Simulation summary

Within GAM, Ta2CrCu (Fm-3m) is found to have a DOS near EF (about ±0.2 eV) of 0.860 states/eV per atom, an avg. Fermi velocity vF of 2.592 10⁵ m/s, a Hill shear modulus of 69.45 GPa, a modulus of elasticity (Hill average) of 186.6 GPa, a C11 of 261.0 GPa and a C12 of 167.5 GPa.
Within rVV10, GaSH (P1) is found to have an atomic volume of 19.1 Å^3/atom.
Al5AsSb4 (R3m) was studied in GAM (remark: without LO-TO splitting), where its highest optical phonon frequency at Γ equals 342 cm⁻¹.
Within PET-OMAD-S (machine-learned potential), monoclinic C2GeMg3N6 (C2/m) is found to have a maximum phonon frequency at Γ (simulation cell) of 2040 cm⁻¹.